First-principles data

| compound | system | theory | remark | IAO partial charge on Ge in the ground state [e] |
|---|---|---|---|---|
| heteroepitaxial Si0.5Ge0.5 on Si(001) constrained to the substrate's in-plane lattice constant | Ge atom (bonded to 3 Si at 2.39 to 2.48 Å; 2.0 Å from the defect's centre; 7.8 Å into the Si0.5Ge0.5 from the other interface) at a Si vacancy (charge -2; 7.7 Å into the Si0.5Ge0.5 from the interface) in a stack | DFT-HSE06 | one small model of the interface; not converged with the cell's size | -0.20 |